DFT results

| compound | symmetry | theory | result | experimental value |
|---|---|---|---|---|
| Sr2ZrTiO6 | I4/m | r²SCAN | density 5.260 g cm⁻³; mean nearest-neighbor separation 2.111 Å; cell parameter a 5.651 Å; c 8.113 Å; average distance d_avg from Ti to the 6 nearest atoms 1.968 Å; average distance d_avg from Zr to the 6 nearest atoms 2.085 Å | - |
| Ca3MgTe8 | R-3, no. 148 | r²SCAN | density 4.682 g cm⁻³; mean nearest-neighbor separation 2.892 Å; cell parameter a 10.64 Å; c 12.63 Å; average distance d_avg from Mg to the 6 nearest atoms 2.978 Å; average distance d_avg from Ca to the 6 nearest atoms 3.193 Å | - |
| Mg3Cd3Zn6Se4S8 | Cm, no. 8 | PBEsol | density 4.237 g cm⁻³; mean nearest-neighbor separation 2.390 Å; cell parameter a 6.889 Å; length of lattice vector b 11.94 Å; c 13.10 Å; ∠(a, c) of the conventional cell 90.03 ° | - |
| ordered PbTe0.75Se0.25 | Pm-3m, no. 221 | PBEsol | density 8.369 g cm⁻³; mean nearest-neighbor separation 3.175 Å; cell parameter a 6.350 Å; average distance d_avg from Se to the 6 nearest atoms 3.175 Å; average distance d_avg from Te to the 6 nearest atoms 3.175 Å | - |
| Al6Sb4AsP | C222, no. 21 | PBE | density 3.821 g cm⁻³; mean nearest-neighbor separation 2.569 Å; cell parameter a 6.026 Å; length of lattice vector b 18.07 Å; c 6.026 Å; average distance d_avg from P to the 4 nearest atoms 2.460 Å | - |
| ordered Rb0.5K0.5Sr3 | P-6m2, no. 187 | r²SCAN | density 2.180 g cm⁻³; mean nearest-neighbor separation 4.352 Å; cell parameter a 8.887 Å; c 7.243 Å; average distance d_avg from Sr to the 12 nearest atoms 4.434 Å | - |
| Sc2SiGeO7 | Cm, no. 8 | PBE | density 3.716 g cm⁻³; mean nearest-neighbor separation 1.764 Å; cell parameter a 6.563 Å; length of lattice vector b 8.690 Å; c 4.863 Å; ∠(a, c) of the conventional cell 102.8 ° | - |
| LaBiAl2O6 | R3, no. 146 | PBEsol | density 7.625 g cm⁻³; mean nearest-neighbor separation 2.001 Å; cell parameter a 5.359 Å; c 13.08 Å; average distance d_avg from Bi to the 6 nearest atoms 2.428 Å; average distance d_avg from La to the 6 nearest atoms 2.545 Å | - |
| ordered RuTe1.25Se0.75 | R3, no. 146 | PBEsol | density 8.852 g cm⁻³; mean nearest-neighbor separation 2.556 Å; cell parameter a 8.832 Å; c 10.66 Å; average distance d_avg from Te to the 4 nearest atoms 2.628 Å; average distance d_avg from Se to the 4 nearest atoms 2.572 Å | - |
| In6C3Te2S | Cm, no. 8 | PBE | density 5.746 g cm⁻³; mean nearest-neighbor separation 2.356 Å; cell parameter a 6.818 Å; length of lattice vector b 11.82 Å; c 7.606 Å; ∠(a, c) of the conventional cell 107.3 ° | - |
| yttrium(III) sulfide (Y2S3) | Pbcn, no. 60 | PBEsol | density 3.848 g cm⁻³; mean nearest-neighbor separation 2.685 Å; cell parameter a 9.806 Å; length of lattice vector b 6.808 Å; c 7.083 Å; average distance d_avg from S to the 4 nearest atoms 2.725 Å | Y2S3 (monoclinic, P21/m): density 3.87 g/cm³ (theoretical density) |
| ordered Ta0.5Nb0.5N | P-6, no. 174 | PBE | density 10.90 g cm⁻³; mean nearest-neighbor separation 2.093 Å; cell parameter a 5.229 Å; c 5.828 Å; average distance d_avg from Nb to the 3 nearest atoms 2.095 Å | - |
| B2 CuPd | Pm-3m, no. 221 | PBE | density 10.30 g cm⁻³; mean nearest-neighbor separation 2.611 Å; average distance d_avg from Pd to the 12 nearest atoms 2.746 Å; average distance d_avg from Cu to the 12 nearest atoms 2.746 Å | - |
| Sc2AlRu | P4/mmm, no. 123 | PBEsol | density 5.257 g cm⁻³; mean nearest-neighbor separation 2.819 Å; average distance d_avg from Ru to the 8 nearest atoms 2.819 Å; average distance d_avg from Al to the 8 nearest atoms 2.819 Å | - |
| La3BiAl4O12 | Im-3m | r²SCAN | density 7.130 g cm⁻³; mean nearest-neighbor separation 2.045 Å; cell parameter a 7.555 Å; average distance d_avg from La to the 12 nearest atoms 2.671 Å; average distance d_avg from Bi to the 12 nearest atoms 2.672 Å | - |
| In3AlGa2P5As | P1, no. 1 | PBE | density 4.282 g cm⁻³; mean nearest-neighbor separation 2.443 Å; cell parameter a 7.060 Å; length of lattice vector b 8.136 Å; c 10.80 Å; average distance d_avg from Ga to the 4 nearest atoms 2.426 Å | - |
| ZrCo6Si4Ge2 | P3m1 | LDA | density 7.635 g cm⁻³; mean nearest-neighbor separation 2.343 Å; cell parameter a 4.860 Å; c 7.467 Å; average distance d_avg from Ge to the 6 nearest atoms 2.438 Å; average distance d_avg from Si to the 6 nearest atoms 2.369 Å | - |
| SiGe2P4 | P21/m | PBE | density 3.007 g cm⁻³; mean nearest-neighbor separation 2.313 Å; cell parameter a 9.927 Å; length of lattice vector b 3.813 Å; c 9.936 Å; ∠(a, c) of the conventional cell 119.2 ° | - |
| HfSeS | Cm | PBE+D3(BJ) | density 6.938 g cm⁻³; mean nearest-neighbor separation 2.578 Å; cell parameter a 6.339 Å; length of lattice vector b 10.98 Å; c 5.973 Å; ∠(a, c) of the conventional cell 90.72 ° | - |
| Ni8Ag2Cu2SnSb3 | I4/mmm, no. 139 | PBEsol | density 9.939 g cm⁻³; mean nearest-neighbor separation 2.561 Å; cell parameter a 6.001 Å; c 12.03 Å; average distance d_avg from Sn to the 8 nearest atoms 2.593 Å; average distance d_avg from Sb to the 8 nearest atoms 2.604 Å | - |
| Cd2HgSe3 | P3m1, no. 156 | PBEsol | density 6.459 g cm⁻³; mean nearest-neighbor separation 2.640 Å; cell parameter a 4.315 Å; c 21.12 Å; average distance d_avg from Se to the 4 nearest atoms 2.642 Å | - |
| ferroelectric lithium tantalate | R3c, no. 161 | PBE | density 7.225 g cm⁻³; mean nearest-neighbor separation 1.956 Å; cell parameter a 5.193 Å; c 13.93 Å; average distance d_avg from Ta to the 3 nearest atoms 1.929 Å | density 7.465 g/cm³ (congruent, 48.5% Li/(Li+Ta), bulk), a = 5.153, c = 13.755 Å (rhombohedral) |
| SnPbGe2Se4 | Pm | rVV10 | density 5.944 g cm⁻³; mean nearest-neighbor separation 2.707 Å; cell parameter a 4.514 Å; length of lattice vector b 4.144 Å; c 11.76 Å; ∠(a, c) of the conventional cell 90.92 ° | - |
| Ba4Ru2TaNbO12 | I4/mmm, no. 139 | PBEsol | density 7.720 g cm⁻³; mean nearest-neighbor separation 2.146 Å; cell parameter a 5.718 Å; c 16.02 Å; average distance d_avg from Nb to the 6 nearest atoms 2.003 Å; average distance d_avg from Ta to the 6 nearest atoms 1.998 Å | - |